First-principles data

a SrTiO3–BaTiO3 perovskite superlattice with (001) orientation (1/3 cation-layer stacking, stress-free) was studied in DFT (LDA) (remark: not checked against measurements), where its ΔE vs. 0.25 SrTiO3 (perovskite) + 0.75 BaTiO3 (perovskite) equals 9.2 meV per formula unit.